DFT results

Calculations on an interstitial H atom next to an interstitial F atom in quartz (SiO2) (space group No. 154) (net spin 1 μB at charge +1 and 0 μB at charge 0, in a metastable form at charge 0) with DD-r2SCAN yield a configuration-coordinate difference ΔQ between the q = +1 and q = 0 equilibrium geometries of 2.25 amu^½ Å and a peak atomic displacement for the +1/0 charge-state pair of 0.19 Å.
With HISS, we obtain for Si on Zr's site in monoclinic ZrO2 (space group P21/c) (net spin 0 μB at charge 0 and 1 μB at charge -1, in a metastable form at charge 0) a configuration-coordinate difference ΔQ between the q = 0 and q = -1 equilibrium geometries of 5.72 amu^½ Å and a peak atomic displacement for the 0/-1 charge-state pair of 0.56 Å.
Calculations on a missing O atom in alpha-Al2O3 (space group No. 167) (net spin 1 μB at charge +1 and 0 μB at charge 0) with HISS yield a configuration-coordinate difference ΔQ between the q = +1 and q = 0 equilibrium geometries of 1.93 amu^½ Å and a peak atomic displacement for the +1/0 charge-state pair of 0.22 Å.
With DFT (r2SCAN), we obtain for Rh at a substitutional site in Si (net spin 1 μB at charge 0 and 0 μB at charge -1) a configuration-coordinate difference ΔQ between the q = 0 and q = -1 equilibrium geometries of 2.23 amu^½ Å and a peak atomic displacement for the 0/-1 charge-state pair of 0.14 Å.
With DD-r2SCAN, we obtain for an interstitial Li atom in monoclinic HfO2 (space group No. 14) (net spin 1 μB at charge 0 and 0 μB at charge -1) (remark: one charge is never the lowest (negative U)) a configuration-coordinate difference ΔQ between the q = 0 and q = -1 equilibrium geometries of 2.68 amu^½ Å and a peak atomic displacement for the 0/-1 charge-state pair of 0.16 Å.
Calculations on an interstitial H atom next to P replacing Si in β-Si3N4 (net spin 0 μB at charge 0 and 1 μB at charge -1) with hybrid DFT (HSE06) (remark: it has rearranged away from the named sites; one charge is never the lowest (negative U)) yield a configuration-coordinate difference ΔQ between the q = 0 and q = -1 equilibrium geometries of 3.04 amu^½ Å and a peak atomic displacement for the 0/-1 charge-state pair of 0.44 Å.
Calculations on Ga replacing Si in 4H-SiC (on the hexagonal site of Si, net spin 1 μB at charge 0 and 0 μB at charge -1) with HISS yield a configuration-coordinate difference ΔQ between the q = 0 and q = -1 equilibrium geometries of 1.19 amu^½ Å and a peak atomic displacement for the 0/-1 charge-state pair of 0.11 Å.
Calculations on a missing Si atom in zinc-blende Si0.5Ge0.5 (space group No. 216) (an ordered alloy, net spin 2 μB at charge 0 and 3 μB at charge -1, in a metastable form at charge 0) with DFT (r2SCAN) (remark: the spin is unsure) yield a configuration-coordinate difference ΔQ between the q = 0 and q = -1 equilibrium geometries of 1.45 amu^½ Å and a peak atomic displacement for the 0/-1 charge-state pair of 0.07 Å.
With hybrid DFT (HSE06), we obtain for near-interfacial V_O in an amorphous HfO2/Al2O3 bilayer, both layers amorphous (5.2 Å into the amorphous HfO2 from interface 2, at a site bonded to 4 Hf) (remark: one site in one model; a lower structure may be missing; this method missed its lab check; includes rebonding) a configuration-coordinate difference ΔQ between the +2 and 0 charge states of 17.1 amu^½ Å.
With hybrid DFT (HSE06), we obtain for interstitial H near the interface of Al2O3 on As-terminated In0.5Ga0.5As(001) (9.2 Å into the In0.5Ga0.5As from interface 1, the upper As-terminated (001) face of In0.5Ga0.5As against Al2O3, bonded to 1 As + 1 In at charge +1, bonded to 1 Ga at charge -1) (remark: one site in one model; a metastable level; its depth differs with its charge; this method missed its lab check; includes rebonding) a configuration-coordinate difference ΔQ between the 0 and -1 charge states of 11.7 amu^½ Å.
Calculations on Si replacing Al in aluminum nitride AlN (net spin 1 μB at charge 0 and 0 μB at charge -1) with HISS (remark: one charge is never the lowest (negative U)) yield a configuration-coordinate difference ΔQ between the q = 0 and q = -1 equilibrium geometries of 2.98 amu^½ Å and a peak atomic displacement for the 0/-1 charge-state pair of 0.48 Å.
With hybrid DFT (HSE06), we obtain for Os replacing Ga in monoclinic indium gallium zinc oxide InGaZnO4 (space group No. 10) (with its cations ordered, net spin 1 μB at charge +2 and 0 μB at charge +1) (remark: the spin is unsure) a configuration-coordinate difference ΔQ between the q = +2 and q = +1 equilibrium geometries of 2.05 amu^½ Å and a peak atomic displacement for the +2/+1 charge-state pair of 0.10 Å.